{"compound": "monoclinic AgRbO₂", "space_group": "C2/c", "system": "(100) surface, film thickness 9.8 Å", "method": "HSE06", "computed direct band gap [eV]": 2.386}
{"compound": "tetragonal In₂AgAsSe₂", "space_group": "I4̄m2", "system": "(100) surface, film thickness 4.3 Å", "method": "r²SCAN", "computed direct band gap [eV]": 0.569}